Computed values

At the rev-vdW-DF2 level, Zr4SiGeAs2Te4 [I-42m] shows a mean atomic volume of 21.8 A^3/atom. At the PBEsol level, the CrN2Nb2Ta(100) surface [P4/nmm] (7.6 Å thick film) (remark: doubtful) shows a DOS within ~0.2 eV of EF of 0.695 states/eV per atom, a degree of spin polarisation around EF of 6.73 % and a highest spin magnetic moment among all atomic sites of 1.477 μB.